With r²SCAN+rVV10, we obtain for KIn2Sn2Br7 (Imm2) a m<sub>e</sub>* of 0.70 m_e.